Computed values

GaInO4Zn in R3m, substitutional boron on the oxygen site, on the 3a site with 3 Ga neighbours at a mean 1.91 Å by r2SCAN with HSE06 band edges (remark: a lower state may be missing; a further charge may be stable) → q_max (stable charge states) 5 e, lowest stable charge state 2 e
TiAl3 in I4/mmm, dissolved Ag, rich limits set by the pure elements or spontaneous vacancies, ignoring other compounds by PBEsol on r2SCAN geometries (remark: the same calculation in r2SCAN missed its lab check; this route is in doubt) → Ti-rich equilibrium activation enthalpy of diffusion via V_Al, with its most stable site as the zero of energy 2.87 eV, Q (V_Al mechanism, equilibrium, Al-rich, from the most stable site) 3.96 eV
cleavage of hydrogen from surface-bound CH2NH2, with CHNH2 and H both staying adsorbed, on tetragonal MoSi2(112) terminated by silicon by optB88-vdW//rev-vdW-DF2 (remark: the same calculation in rev-vdW-DF2 missed its lab check) → activation energy (Ea) relative to the adsorbed reactant state 1.50 eV
bare α-Al2O3(0001), ordered monolayer of the alcohol C8H18O (R-OH → RO* + H*, R = octyl, H* on a surface anion), 3.41 molecules per nm², 2 per cell by rev-vdW-DF2 (remark: this kind of calculation missed its lab check; such tilts were far too large; protons moved, so the layer isn't quite the equation's product; a surface atom has sunk, which raises the work function, and another form may be as low) → average tilt of the tails away from the perpendicular to the surface 54.5 deg
alpha-GeSe, substitutional titanium on the germanium site by r2SCAN+rVV10 with HSE06 band edges (remark: a charge may not be stable; a further charge may be stable; this method missed its lab check) → q_max (stable charge states) 2 e, lowest stable charge state -2 e
solid Ru(C18H30)(cod) (C18H30 has SMILES CCc1c(CC)c(CC)c(CC)c(CC)c1CC), molecular crystal, space group P-1, 2 formula units per primitive cell by PBE0-D4//rev-vdW-DF2 (remark: the same calculation in rev-vdW-DF2 missed its lab check on differences between like compounds) → electronic sublimation energy (no vibrational corrections) 119.7 kJ mol⁻¹, approximate solid-to-gas enthalpy change at 298 K (static energy change − 2RT) 114.7 kJ mol⁻¹, ΔE_disp (D4 part of the static sublimation energy) 145.9 kJ mol⁻¹
clean Co(0001), ordered monolayer of the thiol C8H18S (R-SH → RS* + ½ H2, R = octyl), 4.76 molecules per nm², 1 per cell by BEEF-vdW on rev-vdW-DF2 geometries (remark: this kind of calculation missed its lab check; such changes were mostly too negative) → Φ_coated − Φ_uncoated -1.71 eV
diamond-cubic Ge in Fd-3m, oxygen on a lattice site, at the measured lattice, charge 0, C2v symmetry, local vibrational mode: the 2nd highest of 2 by r²SCAN (remark: less sure, as it changed much in a smaller cell) → mode kinetic energy fraction on the defect O 0.36, higher of the kinetic energy distribution (KED) fractions for the 2 germanium atoms 1.84 Å from the defect's oxygen 0.28, kinetic energy fraction of the mode localized on the smaller contributor of the 2 Ge neighbors at 1.84 Å from the defect O 0.28, angle of the mode eigenvector to a ⟨100⟩ axis at the defect's oxygen atom 0 deg
elementary step CCC* → C2* + C* on Al-terminated θ-phase CuAl2(001) by optB88-vdW//rev-vdW-DF2 (remark: the same calculation in rev-vdW-DF2 missed its lab check; the surface itself rearranges; a much lower path may exist) → activation energy (Ea) relative to the adsorbed reactant state 1.43 eV
Al3Pt2 in P-3m1, (11-20) top surface, current along [0001], single crystal with fully diffuse surfaces by r2SCAN + a Boltzmann size-effect model (remark: not checked against measurements; its bulk resistivity comes from a calculation that missed its lab check) → 295 K resistivity of a 5 nm-thick film 28.3 uOhm cm, 295 K resistivity of a 10 nm-thick film 20.4 uOhm cm, 295 K resistivity of a 20 nm-thick film 15.4 uOhm cm
Pca2₁ ZrO2 with 9.38% Ni on cation sites, compensated by vacancies on 4.69% of O sites, stress-free, one quasi-random Zr29Ni3O61 cell by GGA-PBEsol (remark: not checked against measurements) → Hill-averaged bulk modulus 163 GPa, VRH shear modulus 70 GPa
In-Ga-Zn oxide (amorphous, 1:1:2 metal atomic ratio), O atom (bonded to 1 Ga and 2 Zn; 3.83 Å from the defect) at an O vacancy (charge +2; the missing O was bonded to 1 In, 1 Ga and 2 Zn; nearest metals Zn at 2.4 Å, Zn at 2.4 Å, Ga at 2.6 Å, Zn at 3.3 Å and Ga at 3.4 Å) by LAK on r2SCAN geometries (remark: such values missed their lab check; a learned potential made the glass; includes a lasting rearrangement of the glass) → ¹⁷O quadrupole coupling constant (C_Q) 4.56 MHz
bare Ir(111) following iodine adsorption, 5.2 × 10¹⁴ cm⁻² I added, 0.76 nm² cell by r2SCAN+rVV10 → mean Bader atomic charge qB of added fcc-site I bonded to 3 neighboring Ir -0.06 e, average distance between an added I atom in an fcc hollow and its 3 bonded Ir neighbors 2.749 Å
hydrogen interstitial (H_i) in a-In-Ga-Zn-O with In:Ga:Zn = 2:1:3, 162-atom sample no. 1, Fermi level at the conduction band minimum, against ½H2 by HISS (remark: a learned potential made the glass; the activation energy is too high, to judge by measurements) → E_form,min + E_mig (long-range), charge +1 0.54 eV
aqueous conversion of [Hf(C6H4O2)(OH)4]²⁻ (octahedral, singlet, ligand bound by 2 phenolic O) to [Hf(C6H5O2)(OH)5]²⁻ (octahedral, singlet, ligand bound by 1 phenolic O, protonated at phenolic O), balanced by liquid water; ligand, in any protonation state: catecholate by ωB97M-V/SMD//B3LYP-D4 with no outer waters (remark: not checked against measurements) → ΔG° at 25 °C 26.9 kJ mol⁻¹
ordered Hf0.5Zr0.5O2 in Pc, substitutional copper on the hafnium site, polar orthorhombic phase, Hf and Zr in alternate (001) planes, charge +2, spin 3/2, about C1 symmetry, nucleus: Cu with 4 O at 1.80 to 1.87 Å, part of the defect, 2.78 Å from the atom with the most spin by DD-PBE0 on HSE06 geometries (remark: transition-metal guests' couplings missed their lab check; a lower, rearranged state exists) → copper-63 isotropic hyperfine parameter -5.10 MHz, b(⁶³Cu) in A∥ = a + 2b 1.27 MHz